r²SCAN gives orthorhombic Ga2CuMn4Hf2C3 (space group Cmcm) a density ρ of 9.23 g/cm^3, an energy above the convex hull of competing phases of 96 meV atom⁻¹, a cohesion energy of 5.22 eV/atom and a density of states at the Fermi energy of 0.47 per eV per atom.

r²SCAN gives cubic AlFe7N2 (space group Fm-3m) a density ρ of 6.79 g/cm^3, an energy above the convex hull of competing phases of 281 meV atom⁻¹, a cohesion energy of 4.68 eV/atom and a density of states at the Fermi energy of 0.43 per eV per atom.

r²SCAN gives Sc2Fe3Co (space group P63/mmc) a density ρ of 6.02 g/cm^3, an energy above the convex hull of competing phases of 22 meV atom⁻¹, a cohesion energy of 4.69 eV/atom and a density of states at the Fermi energy of 0.37 per eV per atom.

r²SCAN gives cubic Y2Sr3Ge3O12 (space group Ia-3d) a density ρ of 5.01 g/cm^3, an energy above the convex hull of competing phases of -42 meV atom⁻¹ and a cohesion energy of 5.87 eV/atom.

r²SCAN+rVV10 predicts that trigonal SnLaSbO6 (space group P312) has a density ρ of 6.19 g/cm^3 and a cohesion energy of 5.48 eV/atom.

r²SCAN predicts that Cu4MgO5 (space group I4/m) has a density ρ of 6.18 g/cm^3, an energy above the convex hull of competing phases of 128 meV atom⁻¹ and a cohesion energy of 4.23 eV/atom.

r²SCAN+U gives triclinic LiCoPO5H (space group P-1) a density ρ of 3.72 g/cm^3 and an energy above the convex hull of competing phases of 3 meV atom⁻¹.

r²SCAN predicts that Fe2MoAl (space group Fm-3m) has a density ρ of 7.51 g/cm^3, an energy above the convex hull of competing phases of 99 meV atom⁻¹, a cohesion energy of 4.75 eV/atom and a density of states at the Fermi energy of 0.54 per eV per atom.

r²SCAN gives TiGa2Sn2 (space group P4/nmm) a density ρ of 6.84 g/cm^3, an energy above the convex hull of competing phases of 120 meV atom⁻¹, a cohesion energy of 3.55 eV/atom and a density of states at the Fermi energy of 0.40 per eV per atom.

r²SCAN+U predicts that CuO (space group C2/c) has a density ρ of 6.65 g/cm^3 and an energy above the convex hull of competing phases of 46 meV atom⁻¹. In the lab, CuO (monoclinic, C2/c) shows a density of 6.4 g/cm³ (298 K).

r²SCAN gives hexagonal Mn11Nb2Hf6 (space group P-6m2) a density ρ of 10.02 g/cm^3, an energy above the convex hull of competing phases of 30 meV atom⁻¹, a cohesion energy of 4.69 eV/atom and a density of states at the Fermi energy of 0.71 per eV per atom.

r²SCAN+U predicts that monoclinic Ni2CuO4 (space group C2/c) has a density ρ of 5.76 g/cm^3 and an energy above the convex hull of competing phases of 52 meV atom⁻¹.

r²SCAN+rVV10 gives orthorhombic ZnCoTiSb2 (space group Pmn21) a density ρ of 7.01 g/cm^3, an energy above the convex hull of competing phases of 74 meV atom⁻¹, a cohesion energy of 3.79 eV/atom and a density of states at the Fermi energy of 0.04 per eV per atom.

r²SCAN predicts that cubic Fe2Sc3 (space group P4132) has a density ρ of 4.43 g/cm^3, an energy above the convex hull of competing phases of 177 meV atom⁻¹, a cohesion energy of 4.20 eV/atom and a density of states at the Fermi energy of 1.02 per eV per atom.

r²SCAN predicts that Mg4Hf3VN8 (space group R-3m) has a density ρ of 7.66 g/cm^3, an energy above the convex hull of competing phases of 66 meV atom⁻¹, a cohesion energy of 5.80 eV/atom and a density of states at the Fermi energy of 0.06 per eV per atom.

r²SCAN+rVV10 predicts that SnMo2O5 (space group C2/c) has a density ρ of 6.91 g/cm^3, an energy above the convex hull of competing phases of 178 meV atom⁻¹ and a cohesion energy of 5.52 eV/atom.